compound, symmetry, functional, result
ordered Sr0.5Ca0.5Ta1.5Nb0.5Si4O14, P1, DFT-HSE06, theoretical band gap 5.5 eV
GeIn4Na16Te12, I23, DFT-HSE06, total magnetic moment per atom 0.0 Bohr magnetons per atom
Ba7Cd2Hf4O21Zn4, Cm, DFT-r2SCAN, total magnetic moment per atom 0.0 Bohr magnetons per atom
Ca4Si7Zn, Fmm2, DFT-r2SCAN, "superconducting gap variation across the Fermi surface (r2SCAN, SOC-corrected where applicable) 56 %; clean-limit λ_L (r2SCAN, SOC-corrected where applicable) 65 nm; ξ_0 (clean limit, r2SCAN + any SOC correction) 47 nm; electron–phonon coupling constant times mean square phonon energy (r2SCAN, including any spin–orbit correction) 408 meV²; logarithmic average phonon frequency ω_log in r2SCAN, including any spin-orbit correction 13.4 meV"